* (110)-oriented tetragonal WZrTe8 surface [#89], t_film = 18.3 Å: DFT (PBE) work function φ 4.0 eV
* (10-10)-oriented trigonal Al4Li5 surface [#164], t_film = 7.7 Å: DFT (PBE) work function φ 3.1 eV
* (010)-oriented orthorhombic WVSi4 surface [#65], t_film = 3.9 Å: DFT (PBEsol) work function φ 4.4 eV
* Ti4CN3 [P4/mmm], (110) surface, 4.2 Å film: DFT (PBEsol) work function φ 2.9 eV